* trigonal SnGaBaH (P3m1, #156): r²SCAN+rVV10 formation enthalpy -0.65 eV per atom
* Pb2HgO2Cl2 (C2/m): HSE06+D3 net magnetic moment μ 0.00 μB/atom
* trigonal MgCaRb2Cl6 (P-3m1, #164): HSE06 theoretical min. direct gap 6.31 eV
* AlOBr (Pca21): G0W0@r²SCAN minimum direct G0W0 band gap (r2SCAN starting point) 6.17 eV, difference between the direct and fundamental band gaps (G0W0 from r2SCAN) 0.00 eV
* Si: silicon with 1 B and 2 Zn added, and 1 Si removed, in charge state +1, structure f7c125: PBEsol E − E_start -0.34 eV
* SrLaSe3 (P21/c), (100) surface, another cut: r²SCAN+rVV10 γ_surf 0.50 J m⁻²
* orthorhombic LiCl·H2O (Amm2, #38): r2SCAN net magnetic moment μ 0.00 μB/atom
* monoclinic Zn2P2S6 (C2/m, #12), (001) facet, against: water: r²SCAN+rVV10 ionisation energy I at the semilocal level 6.23 eV, semilocal EA 3.59 eV
* orthorhombic CrSr3N4 (Pbca, #61): the study of doping limits (r²SCAN, against HSE06's band edges) VBM-referenced Fermi energy at the hole-doping limit 0.73 eV, CBM energy minus n-type Fermi-level pinning energy -0.73 eV, max(n-type doping limit below CBM, p-type doping limit above VBM) 0.73 eV
* 1T-Nb2CS2: r²SCAN+D4 formation enthalpy -1.05 eV per atom
* tetragonal RbBF4 (P4_2/nmc, #137): r²SCAN+U ΔSCF, scaled to measurement estimated energy of the first 4f–5d absorption band of Eu²⁺ 3.83 eV
* CsSi3P3 (P2/m), (001) surface: r²SCAN+rVV10 IP 3.76 eV